Simulation summary

[DFT-PBEsol] (010)-oriented GeSiO4 surface [P21/c], 4.3 Å slab: nearest-neighbor distance averaged over all atoms = 1.741 angstrom, vertical distance between the film's topmost and bottommost nuclei = 4.011 angstrom, shortest interatomic contact = 1.703 angstrom